Simulation summary

a shorted capacitor of wurtzite Al0.67Sc0.33N (0001) between Mo(110) electrodes (8 cation planes thick, ordered alloy with zigzag chains of the rarer cation, bcc Mo strained to fit the film, single domain, with 1/3 O added for each outermost cation at its top interface, at the top electrode) was studied in PBEsol with a finer k-mesh on r2SCAN+rVV10 geometries (remark: the same calculation in r2SCAN+rVV10 missed its lab check; an interface reacted; includes any change in the interface's bonding), where its change in the electron barrier on polarization switching (pointing away from the electrode minus toward it) equals 0.13 eV. Within optB88-vdW//rev-vdW-DF2, the reaction SiN(C(CH3)(NCH(CH3)2))(CH(CH3)2)* → iPr-amd* + Si* on Ni/Si-terminated NiSi(010) (axes b < a < c) (iPr-amd: N,N'-diisopropylacetamidinate) (remark: not checked against measurements; the surface itself rearranges) is found to have a reaction energy (each species adsorbed separately) of -0.30 eV. Within transition-state theory on RPBE//r2SCAN+rVV10, the reaction N-SiHCl2* + N → N-SiCl2* + NH (hydrogen abstraction by a radical; following N-H* + SiHCl3 → N-SiHCl2* + HCl; the grafted Si is bonded to one NH of the surface) on β-Si3N4(0001) with 6.0 NH2 and 6.0 NH per nm² (1.50 nm² cell) (remark: not checked against measurements) is found to have a log10 of the rate of crossing the barrier in s⁻¹ (from the gas at 1 Torr, per free site, 100 °C) of 1.8, a log10 of the rate of crossing the barrier in s⁻¹ (from the gas at 1 Torr, per free site, 200 °C) of 2.5, a log10 of the rate of crossing the barrier in s⁻¹ (from the gas at 1 Torr, per free site, 300 °C) of 3.0 and a log10 of the rate of crossing the barrier in s⁻¹ (from the gas at 1 Torr, per free site, 400 °C) of 3.3. The band of the symmetric C-H stretch of CH3 bonded to N (6 modes per cell) at the reacting site after the step Ge-O-H* + Hf(NMe2)4 → Ge-O-Hf(NMe2)3* + HNMe2 (earlier: GeCl4 binds at O-H and loses Cl as HCl, then H2O replaces the grafted group's Cl with OH, releasing HCl (three times)) on Q³ α-cristobalite SiO2(101) surface (4.9 SiOH nm⁻²) (1.6 nm² supercell) was studied in GGA-PBEsol (remark: not checked against measurements; the product may have lower forms; rough, from few k-points), where its infrared intensity (per cell, summed over both in-plane directions) equals 510 km/mol. Within r2SCAN on HSE06 geometries, the P_{Si}–Va_{Si} complex in zircon-type ZrSiO4 (charge 0, spin 1/2, about Cs symmetry, nucleus: Si with 4 O at 1.62 to 1.64 Å, 3.38 Å from the atom with the most spin) is found to have a net spin on the atom (in its Voronoi cell) of 0.000 electrons. The reaction GaBr* + Cl* + HBr(g) → GaBr2* + HCl(g) at a top Ga atom (originally bonded to 3 N and 2 Cl) on GaN(0001), with three Cl for every four top Ga atoms (1.05 nm² cell) was studied in rev-vdW-DF2//r2SCAN+rVV10 (remark: not checked against measurements; the polar slab has an unscreened field), where its reaction energy of the ligand's uptake equals -0.03 eV. Within DD-PBE0 on HSE06 geometries, the Zr_{Hf}–O_{i} complex in monoclinic HfO2 (charge +1, spin 1/2, about C1 symmetry, nucleus: O with 1 O at 1.37 Å, 1 Zr at 2.18 Å and 2 Hf at 2.58 to 2.78 Å, part of the defect and with the most spin) (remark: this charge is never the stable one; the sign means little, as η is near 1) is found to have a quadrupole coupling eQVzz/h of ¹⁷O of 14.4 MHz. Within r2SCAN+rVV10, orthorhombic antipolar HfO2 (space group No. 61, Pbca) containing terbium on 12.5% of its cation sites and charge-balancing oxygen vacancies on 3.12% of its O sites (stress-free, Hf28Tb4O62 SQS supercell, one configuration) (remark: not checked against measurements) is found to have a shortest edge of the pseudocubic cell of 5.046 Å, a middle edge of the pseudocubic cell of 5.114 Å and a longest edge of the pseudocubic cell of 5.250 Å.